{"compound": "MgZrAu2", "space_group": "P4/mmm", "method": "r²SCAN", "number of 4d electrons per zirconium atom in filled states": 3.2, "normalized first moment of the occupied Zr 4d projected density of states about EF [eV]": -2.36, "number of 5d electrons per gold atom in filled states": 9.7, "normalized first moment of the occupied Au 5d projected density of states about EF [eV]": -5.14}
{"compound": "ordered YAgSe0.5S1.5", "space_group": "Cm, #8", "method": "HSE06", "computed VBM–CBM gap [eV]": 2.02}
{"compound": "In2Ga3As3S3", "space_group": "Pmm2, #25", "method": "r2SCAN+rVV10", "energy above the hull (EAH) [meV/atom]": 35, "atomisation energy per atom [eV/atom]": 3.54, "density [g/cc]": 4.69}
{"compound": "SrCmIO6", "space_group": "P-31c, #163", "method": "r²SCAN", "energy offset ΔE to the next same-spin valence band [eV]": 0.00}
{"compound": "LiBaPt2Sn2", "space_group": "P-3m1, #164", "method": "r²SCAN", "imaginary part of the dielectric constant due to interband transitions at 3 eV": 7.3, "imaginary part of the dielectric constant due to interband transitions at 5 eV": 6.3}
{"compound": "Ti5Sn3P", "space_group": "P63/mcm", "method": "r²SCAN", "number of 3p electrons per phosphorus atom in filled states": 3.7, "normalized first moment of the occupied P 3p projected density of states about EF [eV]": -4.48}
{"compound": "Rb2Mg5P4", "space_group": "Cmcm, #63", "method": "r²SCAN", "V/N [Å3/atom]": 23.5}
{"compound": "MgZn3", "space_group": "Pmmn", "method": "r²SCAN", "V/N [Å3/atom]": 16.1}
{"compound": "SrAu2Si", "space_group": "Cmcm", "method": "r²SCAN", "hyperbolic spectral bandwidth Δ(ħω) [eV]": 0.00, "avg. Im ε_inter for λ from 800 to 2500 nm": 26}
{"compound": "C12H14I2N2O8", "space_group": "P-1", "method": "r2SCAN+rVV10", "computed VBM–CBM gap [eV]": 3.64}
{"compound": "ordered Rb0.25Li0.75PaO3", "space_group": "Im-3, #204", "method": "r2SCAN shifted to the HSE06 gap+SOC", "long-wavelength refractive index": 1.98, "electronic contribution to the dielectric constant": 3.92, "real refractive index (589 nm)": 2.02, "Abbe value": 37, "photon energy hν at the 1 per micron onset of direct absorption [eV]": 4.91, "computed absorption edge offset above Eg [eV]": 0.37}
{"compound": "MgAlSi", "space_group": "Pnma, #62", "method": "r²SCAN", "remark": "metallic, and in good metals electrons carry most of the heat", "electron thermal conductivity ke at 300 K (WF law) [W/mK]": 60, "bulk modulus divided by modulus of rigidity": 2.05, "longitudinal sound velocity [km/s]": 6.98, "S-wave velocity VS [km/s]": 3.79, "mean sound speed [km/s]": 4.23, "characteristic Debye temperature Θ [K]": 485, "κ_min [W/mK]": 1.2}